First-principles data

ScMoN2 (R-3m)
functional: PET-OMAD-S (machine-learned potential)
remark: without LO-TO splitting
ω_max(Γ): 635 cm⁻¹